First-principles data

Crystal	Case	Theory	Remark	Result
cyclo-[CH₂CH₂CH₂CH₂CH] on Si-terminated NbSi₂(101̄2)	-	r2SCAN+rVV10//rev-vdW-DF2	the same calculation in rev-vdW-DF2 missed its lab check	formation energy with CH₄(g) and H₂(g) as reference states 3.47 eV
adsorbed cyclo-C(CH₂CH₃)CH₂CH₂CH₂CH₂CH₂ on the (101̄1) surface of ruthenium	-	RPBE//rev-vdW-DF2	the same calculation in rev-vdW-DF2 missed its lab check	formation energy with CH₄(g) and H₂(g) as reference states 7.67 eV
SiCl/PtSi(011), Si-terminated, axes b < a < c	-	optB88-vdW//rev-vdW-DF2	the same calculation in rev-vdW-DF2 missed its lab check; some starts fell apart, so it may be short-lived	formation energy relative to SiH₄(g), HCl(g) and H₂(g) -1.20 eV
interstitial O in amorphous In-Ga oxide (In:Ga = 1:2)	at a site where it rests at charge 0 as a peroxide ion, with O bonded to Ga at 1.83 Å, In at 2.26 Å, and O bonded to In at 2.14 Å, In at 2.45 Å, Fermi level at the conduction band minimum, against ½O2	HSE06	a learned potential made the glass; not checked against measurements, and a related check on crystals missed; one site in one model; includes a lasting rearrangement of the glass	charged-state formation energy (q = -2) -1.38 eV
SiH2Cl adsorbed on Ir(111)	-	RPBE//rev-vdW-DF2	the same calculation in rev-vdW-DF2 missed its lab check	formation energy relative to SiH₄(g), HCl(g) and H₂(g) -1.49 eV
near-interface oxygen vacancy in a-Al₂O₃/a-InGaZnO₄	at a depth of 0.6 Å in amorphous Al₂O₃ from interface 1, 3-fold coordinated by Al, EF = E_VBM of a-InGaZnO₄, relative to molecular O₂	r²SCAN	one site in one model; not converged with the cell's size; a lower structure may be missing; not checked against measurements	ΔHf (q = +2) -0.12 eV
interstitial O in amorphous In-Ga-Zn-O with an In:Ga:Zn atomic ratio of 1:4:1	at a site where it rests at charge 0 as a peroxide ion, with O bonded to Ga at 1.96 Å, In at 2.28 Å, and O bonded to Ga at 1.97 Å, Ga at 2.11 Å, Fermi level at the conduction band minimum, against ½O2	r²SCAN	a learned potential made the glass; not checked against measurements, and a related check on crystals missed; one site in one model	charged-state formation energy (q = 0) 0.64 eV; charged-state formation energy (q = -2) -1.01 eV
interstitial O in amorphous In-Ga-Zn oxide (In:Ga:Zn = 1:3:2)	at a site where it rests at charge 0 as a peroxide ion, with O bonded to Zn at 2.06 Å, In at 2.16 Å, Zn at 2.17 Å, and O bonded to Zn at 1.94 Å, Zn at 1.99 Å, Fermi level at the conduction band minimum, against ½O2	r²SCAN	a learned potential made the glass; not checked against measurements, and a related check on crystals missed; a single hole may be bound too weakly; one site in one model	charged-state formation energy (q = -1) -0.03 eV
SiH2OCH(CH2N(CH3)2)(CH3) adsorbed on Ni-terminated δ-Ni2Si(100) (axes b < a < c)	-	optB88-vdW//rev-vdW-DF2	the same calculation in rev-vdW-DF2 missed its lab check	E_f vs. CH₄(g), NH₃(g), H₂O(g), SiH₄(g) and H₂(g) 0.90 eV
N on O's site in amorphous In-Zn oxide (In:Zn = 1:3)	at an O site originally bonded to Zn at 1.96 Å, Zn at 1.96 Å, Zn at 1.99 Å, In at 2.18 Å, Fermi level at the conduction band minimum, against ½N2 and ½O2	HSE06	a learned potential made the glass; not checked against measurements, and a related check on crystals missed; a single hole may be bound too weakly; one site in one model; may include the glass's own relaxation	charged-state formation energy (q = 0) 4.83 eV
C2 adsorbed on Mo/Si-terminated tetragonal MoSi2(110)	-	RPBE//rev-vdW-DF2	the same calculation in rev-vdW-DF2 missed its lab check	formation energy with CH₄(g) and H₂(g) as reference states 3.69 eV
SiHBr adsorbate on TaSi₂(101̄2), Si-terminated	-	r2SCAN+rVV10//rev-vdW-DF2	the same calculation in rev-vdW-DF2 missed its lab check; the surface itself rearranges	formation energy relative to SiH₄(g), HBr(g) and H₂(g) -1.83 eV